Calculated properties

HSE06 hybrid DFT gives Lu on Hf's site next to Zr on Hf's site in monoclinic HfO2 in P21/c (charge +1, spin 1, about C1 symmetry, nucleus: O with 2 Hf at 2.04 to 2.09 Å and 1 Lu at 2.13 Å, 2.84 Å from the atom with the most spin) an isotropic ¹⁷O HFCC of -4.69 MHz, an axial component of the ¹⁷O hyperfine tensor, (A∥ − A$_{iso}$)/2 of -2.41 MHz, a ¹⁷O quadrupole coupling constant of 1.32 MHz, an EFG asymmetry (V$_{xx}$ − V$_{yy}$)/V$_{zz}$ of 0.37, an atomic spin population (Voronoi partitioning) of 0.051 electrons and a N$_{s}$↑ − N$_{s}$↓ in the atom's PAW sphere of 0.002 electrons.